Computed values

crystal	space group	system	method	substitution energy [eV]
ZrS2	P63mc	Hf_{Zr} center, site fraction 1/8	r²SCAN+rVV10	0.00